Simulation summary

tetradymite-type Bi2SeTe2 in R-3m by r2SCAN+D3(BJ) → total energy with respect to the Cm structure -104.0 meV/atom
BrINi, nanosheet, +2% in-plane biaxial strain by DFT-PBE → maximum local spin moment 1.345 μB, strain-induced change in total energy 5.847 meV/atom, mean in-plane 2D stress (positive = tensile) 1.034 N/m
rutile titania in P42/mnm by DFT-PBEsol (remark: without LO-TO splitting) → highest Γ-point phonon frequency 794 cm⁻¹ [expt.: highest zone-centre phonon = 826 cm⁻¹ (rutile, Raman-active B2g mode)]
Cs2F6GaNa in Fm-3m by DFT-PBE (remark: doubtful: it includes the strain energy of another functional's geometry) → ΔE_f -2.9 eV per atom
ordered Sn0.5Si0.5O2 in Cmmm, +1.6% [100] uniaxial strain by DFT-PBEsol → calculated minimum direct band gap 1.932 eV
AgCl2Cu in P4/mmm by DFT-PBE (remark: without LO-TO splitting) → highest Γ-point phonon frequency 199 cm⁻¹
hafnium orthosilicate in P-4m2 by DFT-r2SCAN → ΔE_f -2.9 eV per atom [expt.: HfSiO4 (hafnon (zircon structure), I41/amd): formation enthalpy = -2050.6 kJ/mol (298 K, drop solution calorimetry)]
Ba2InSbSe5 in Cmc21, biaxial ε_∥ = +1.5%, (001) plane by PBE+D3 → calculated minimum direct band gap 1.228 eV
HfMoN2 in P-6 by SevenNet-l3i5 (machine-learned potential) → volume per atom 12 Å^3/atom
BaCF2O3Zn in P63/m, biaxial ε_∥ = +1.5%, (10-10) plane by DFT-PBEsol → calculated band gap 4.9 eV
ordered CdSe0.75S0.25 in Pm-3m, biaxial ε_∥ = +2%, (001) plane by DFT (LDA) → calculated band gap 0.0 eV
H4LiV in I41md by DFT-PBEsol (remark: not the ground state) → density of states N(E) averaged over approximately E_F ± 0.4 eV 0.357 states/eV per atom, spin polarization near E_F 82.04 %